Compound  Space group  System  Method  Deformation potential E_def of the valence band [eV]
HfMgN2  I41/amd  -  strained cells' levels (r2SCAN, without spin-orbit coupling)  2.6
Ni3S8Ta2  Pbam  -  strained cells' levels (r2SCAN, without spin-orbit coupling)  1.6
Cd2SSe  P3m1  -  strained cells' levels (r2SCAN, without spin-orbit coupling)  1.8
AlGa7Sb8  F-43m  -  strained cells' levels (r2SCAN, without spin-orbit coupling)  2.2
Ca3P4Si2  P21/c  -  strained cells' levels (r2SCAN, without spin-orbit coupling)  1.7
chalcopyrite MgP2Sn  -  -  strained cells' levels (r2SCAN, without spin-orbit coupling)  1.9
double perovskite La2MgO6Ti  -  -  strained cells' levels (r2SCAN, without spin-orbit coupling)  2.0
sulvanite Cu3NbTe4  P-43m  temperature: 600, bands: hse06, carriers: holes, doping: 19  strained cells' levels (r2SCAN, without spin-orbit coupling)  1.0
Ag2In2S5Zn  C2221  temperature: 900, bands: hse06, carriers: holes, doping: 19  strained cells' levels (r2SCAN, without spin-orbit coupling)  2.3
CuN2P  I-42d  -  strained cells' levels (r2SCAN, without spin-orbit coupling)  1.0
CdCu2Se4Si  Pmn21  -  strained cells' levels (r2SCAN, without spin-orbit coupling)  1.6
Mg2S3Zn  Cmc21  temperature: 600, bands: hse06, carriers: holes, doping: 19  strained cells' levels (r2SCAN, without spin-orbit coupling)  2.2
tetradymite (Bi2STe2)  R-3m  -  strained cells' levels (r2SCAN, without spin-orbit coupling)  4.6
Br6Cu2Sn  R-3  -  strained cells' levels (r2SCAN, without spin-orbit coupling)  0.8
AgCd2AlS4  Pmn21  temperature: 600, bands: hse06, carriers: holes, doping: 19  strained cells' levels (r2SCAN, without spin-orbit coupling)  1.4
BeCu2SiTe4  I-42m  -  strained cells' levels (r2SCAN, without spin-orbit coupling)  2.0
half-Heusler AsLiZn  -  -  strained cells' levels (r2SCAN, without spin-orbit coupling)  1.8
chalcopyrite CdSiAs2  I-42d  -  strained cells' levels (r2SCAN, without spin-orbit coupling)  1.0
AlSe  P63/mmc  -  strained cells' levels (r2SCAN, without spin-orbit coupling)  4.2
Mg2CdSe3  Cc  -  strained cells' levels (r2SCAN, without spin-orbit coupling)  1.7
BaCu2GeSe4  P3121  -  strained cells' levels (r2SCAN, without spin-orbit coupling)  1.2
ZnSeO3·H2O  P21/c  -  strained cells' levels (r2SCAN, without spin-orbit coupling)  1.0
LiZnPS4  I-4  -  strained cells' levels (r2SCAN, without spin-orbit coupling)  0.5
GaLaSe2  R-3m  temperature: 600, bands: hse06, carriers: holes, doping: 19  strained cells' levels (r2SCAN, without spin-orbit coupling)  2.9
Al2Se4Te  I4/m  -  strained cells' levels (r2SCAN, without spin-orbit coupling)  1.2
BeP2  C2/c  -  strained cells' levels (r2SCAN, without spin-orbit coupling)  3.1
Sr3Ir(CN)3  P63/m  -  strained cells' levels (r2SCAN, without spin-orbit coupling)  2.1
15R-SZn  R3m  -  strained cells' levels (r2SCAN, without spin-orbit coupling)  2.2
O5Sc2Ti  Cmc21  -  strained cells' levels (r2SCAN, without spin-orbit coupling)  2.2
PbS2Sn  Pmc21  -  strained cells' levels (r2SCAN, without spin-orbit coupling)  3.2
AlGa2N3  Imm2  -  strained cells' levels (r2SCAN, without spin-orbit coupling)  2.8
In2S4Zn  R3m  -  strained cells' levels (r2SCAN, without spin-orbit coupling)  3.0